InGa2Al3N6 [Cm], +2.4% equibiaxial strain in (010) by PET-OMat-S (machine-learned potential) -> energy relative to the unstrained cell 14.66 meV/atom, mean in-plane stress, positive in tension 8.153 GPa
ordered Ta0.5Nb0.5 [R-3m] by PET-OMAD-S (machine-learned potential) -> volume 18 Å³/atom
Zn3GeO4 [R3m] by rev-vdW-DF2 (remark: doubtful: the gap is so narrow that the bands may be inverted) -> mean electron effective mass 0.16 m_e
RuRh2CoAl4 [P4mm], -2.25% equibiaxial strain in (001) by GGA-PBEsol -> lattice constant a 2.876 Å, lattice constant c 11.94 Å, density 7.961 g/cm³, mean distance to the nearest neighbour 2.504 Å, shortest distance from Co to its first shell of neighbours 2.445 Å, longest distance from Co to its first shell of neighbours 2.485 Å
Nb2WMoSe8 [Pmm2] by rev-vdW-DF2 -> formation energy -0.7 eV/atom
ordered Na1.5Li1.5Sb [P3m1] by GGA-PBE -> volume 25 Å³/atom
NaY2FeO6 [R-3], +3% uniaxial strain along [0001] by PBEsol+U -> net magnetic moment 0.3 μB/atom
Na3NbO8 [I-42m] by PBE0@PBE -> theoretical smallest direct gap 5.849 eV